Computed values

DFT-r2SCAN run on SmFeC2 in Amm2 (remark: 4f moments left out) finished: maximum local magnetic moment = 1.89 Bohr magnetons, magnetization = 0.00 T, magnitude of the spin polarisation of the Fermi-level density of states = 0.0 %, energy advantage of parallel spin alignment over the best alternative arrangement = -78 meV per magnetic atom
DFT-r2SCAN run on Co8Mn2YLu in P6/mmm finished: theoretical density = 8.28 g/cm^3, energy above the convex hull of competing phases = 33 meV/atom, cohesive energy per atom = 4.51 eV per atom, electronic density of states at the Fermi level N(EF) = 0.61 per eV per atom
r2SCAN, on the structure from HSE06 run on Cu3YSe3 in R-3 finished: optical relative permittivity at the r²SCAN level = 9.67
DFT-r2SCAN run on CsRb3C2N4 in P-3m1 finished: theoretical density = 3.27 g/cm^3, energy above the convex hull of competing phases = 50 meV/atom, cohesive energy per atom = 4.24 eV per atom